{"formula": "ScGeSe3", "sg": "R-3, No. 148", "xc": "hybrid DFT (HSE06)", "calculated electronic band gap [eV]": 1.86}
{"formula": "TiHfO4", "sg": "P21/c, No. 14", "xc": "hybrid DFT (HSE06)", "calculated electronic band gap [eV]": 3.74, "expt.": "TiHfO4 (orthorhombic, Pbcn): optical gap = 3.42 eV (film, annealed, indirect allowed transition, XPS Hf:Ti 0.38:0.62, optical absorption)"}
{"formula": "SiSF8", "sg": "R3m, No. 160", "xc": "hybrid DFT (HSE06)", "calculated electronic band gap [eV]": 7.12}
{"formula": "RuOCl4", "sg": "I4, No. 79", "xc": "hybrid DFT (HSE06)", "calculated electronic band gap [eV]": 2.05}
{"formula": "Cs2Sb2O2F10", "sg": "P2/m, No. 10", "xc": "hybrid DFT (HSE06)", "calculated electronic band gap [eV]": 5.07}
{"formula": "Cs2Te2", "sg": "Pbam, No. 55", "xc": "hybrid DFT (HSE06)", "calculated electronic band gap [eV]": 1.83}
{"formula": "Zn3BeSe4", "sg": "P-43m", "xc": "DD-RSH-CAM with spin-orbit coupling", "calculated electronic band gap [eV]": 3.52}
{"formula": "Nd2LuGa5O12", "sg": "I4122", "xc": "GW (G₀W₀@r2SCAN)", "remark": "4f levels left out", "calculated electronic band gap [eV]": 5.68}
{"formula": "SnTiRu2", "sg": "P63/mmc, No. 194", "xc": "hybrid DFT (HSE06)", "calculated electronic band gap [eV]": 0.00}
{"formula": "SnZnNaSb", "sg": "P21, No. 4", "xc": "hybrid DFT (HSE06)", "calculated electronic band gap [eV]": 0.53}
{"formula": "ZnGeF6", "sg": "Fm-3m", "xc": "hybrid DFT (HSE06)", "calculated electronic band gap [eV]": 6.90}
{"formula": "Cs3Rb5Se4H4I4", "sg": "R3m, No. 160", "xc": "hybrid DFT (HSE06)", "calculated electronic band gap [eV]": 4.17}
{"formula": "GaLiGe2N4", "sg": "Pmn21, No. 31", "xc": "hybrid DFT (HSE06)", "calculated electronic band gap [eV]": 3.63}
{"formula": "SnBeCs2Te4", "sg": "Fddd, No. 70", "xc": "hybrid DFT (HSE06)", "calculated electronic band gap [eV]": 1.81}
{"formula": "Ti2NiZn3O9", "sg": "P3c1, No. 158", "xc": "DFT (r2SCAN)", "calculated electronic band gap [eV]": 1.21}
{"formula": "MgS", "sg": "F-43m", "xc": "r2SCAN+rVV10", "calculated electronic band gap [eV]": 4.11}
{"formula": "InGaO3", "sg": "R3c", "xc": "DFT (r2SCAN)", "calculated electronic band gap [eV]": 2.41, "expt.": "InGaO3 (β-Ga2O3 type, C2/m): band gap = 3.3 eV (approximate)"}
{"formula": "grossite Al4CaO7", "xc": "hybrid DFT (HSE06)", "calculated electronic band gap [eV]": 5.83}
{"formula": "BiAgCa", "sg": "P63mc, No. 186", "xc": "hybrid DFT (HSE06)", "remark": "without spin-orbit coupling", "calculated electronic band gap [eV]": 0.13}
{"formula": "Bi2ZrTiO7", "sg": "P1", "xc": "r2SCANh", "calculated electronic band gap [eV]": 4.01}
{"formula": "2H-MoS2", "sg": "P63/mmc", "xc": "hybrid DFT (HSE06)", "calculated electronic band gap [eV]": 1.47}
{"formula": "Cu3K2Se3", "sg": "Cmcm, No. 63", "xc": "r2SCAN+rVV10", "calculated electronic band gap [eV]": 0.00}
{"formula": "ZrGeO4", "sg": "Cmmm", "xc": "hybrid DFT (HSE06)", "calculated electronic band gap [eV]": 3.13}
{"formula": "Cd2AsBr", "sg": "Pmc21, No. 26", "xc": "hybrid DFT (HSE06)", "calculated electronic band gap [eV]": 1.71}
{"formula": "Ba4Cu3Si20", "sg": "Pm-3n", "xc": "DFT (r2SCAN)", "calculated electronic band gap [eV]": 0.00}
{"formula": "SnAl4Sb2Te", "sg": "I-4, No. 82", "xc": "hybrid DFT (HSE06)", "calculated electronic band gap [eV]": 1.45}
{"formula": "CoKO2", "sg": "R-3m, No. 166", "case": "no spin", "xc": "r2SCAN+U", "calculated electronic band gap [eV]": 2.73}
{"formula": "Hf2CN2F6", "sg": "Cmmm, No. 65", "xc": "r2SCANh", "calculated electronic band gap [eV]": 4.51}
{"formula": "SrIn2As2", "sg": "P63/mmc", "xc": "HSE06+D3", "calculated electronic band gap [eV]": 0.47}
{"formula": "GeSi4As4", "sg": "Pa-3, No. 205", "xc": "r2SCANh", "calculated electronic band gap [eV]": 1.09}
{"formula": "NOBF4", "sg": "Pnma, No. 62", "xc": "hybrid DFT (HSE06)", "calculated electronic band gap [eV]": 5.22}
{"formula": "VGaPd2O4", "sg": "R-3m, No. 166", "xc": "DFT (r2SCAN)", "calculated electronic band gap [eV]": 0.00}